Computed values

Q: What does DFT-PBE give for a sheet of Sn4S5Te2Se?
A: The electronic DOS in a window of about ±0.2 eV centered on the Fermi energy is 0.171 states/eV per atom.

Q: What does PBE+D3(BJ) give for HfPtS2Se2 (P2/m)?
A: The calculated energy band gap is 0.4 eV.

Q: What does PBE+U give for RbAgMnF6 (Imma)?
A: The lattice constant a is 7.485 Å, the cell parameter along the b axis is 7.784 Å and the lattice parameter c is 10.32 Å.

Task: estimate the DFT-PBE result for Ga2AlBN4 (Pm) ((001) biaxial strain, ε = -1%).
Answer: electron effective mass 0.36 m_0

Q: What does PBE+D3(BJ) give for β-ZrNI?
A: The cell volume per atom is 21 Å3/atom.

Q: What does PET-OMat-S (machine-learned potential) give for La2Au4CdGe (R-3m) ((10-10) in-plane biaxial strain of +2.4%, no out-of-plane cell relaxation)?
A: The strain energy per atom is 11.85 meV per atom and the average of the two in-plane principal stresses (tension taken as positive) is 3.184 GPa.

Task: estimate the GFN1-xTB (tight binding) result for Si2GeN4 (P21/m) (-1% axial strain in the [010] direction).
Answer: electron effective mass 0.97 m_0

Q: What does GW (G0W0@PBE) give for ordered Sn0.25Si0.75C (P-43m) (+0.5% axial strain in the [111] direction)?
A: The calculated energy band gap is 2.4 eV.

Q: What does DFT-PBE give for PbMgSSe (R3m)?
A: The hole effective mass (harmonic mean over directions) is 1.033 m_0, the Hill shear modulus is 11.33 GPa, the aggregate Young's modulus Y (VRH) is 30.86 GPa, the stiffness matrix element C11 is 56.14 GPa and the stiffness matrix element C12 is 30.43 GPa.

Q: What does WC give for a sheet of ordered In0.5Ga0.5Te (remark: doubtful)?
A: The electron effective mass is 0.12 m_0.

Task: estimate the MACE-MPA-0 (machine-learned potential) result for Ta2SbAsS10 (Pm) (at 10 GPa).
Answer: cell volume per atom 18 Å3/atom

Task: estimate the DFT-PBE result for a sheet of MoTaS4.
Answer: vacuum work function 6.0 eV

Q: What does DFT-PBEsol give for B2 CoAl (Pm-3m) (pressure: 6 GPa) (remark: doubtful)?
A: The ⟨vF⟩ is 3.039 10⁵ m/s.

Task: estimate the SevenNet-l3i5 (machine-learned potential) result for Ba2ZrPbO6 (P4/mmm).
Answer: heat of formation -2.5 eV per atom

Q: What does LAK give for HfZrNbN3 (P3m1) (remark: doubtful: it includes the strain energy of another functional's geometry)?
A: The heat of formation is -1.5 eV per atom.

Task: estimate the DFT-PBE result for ScGaO3 (R32).
Answer: stiffness matrix element C33 271.3 GPa, stiffness matrix element C44 69.04 GPa, VRH Poisson's ratio 0.315, polycrystalline P-wave velocity 7.653 km s⁻¹, transverse wave speed cT in a polycrystalline solid 3.979 km s⁻¹ and θD from elastic constants 595.0 K